Calculated properties

Ba3Bi4Pt4 in No. 44; r2SCAN+rVV10; volume 29 Å³/atom
IrO4Sn in No. 65; r²SCAN; volume 11 Å³/atom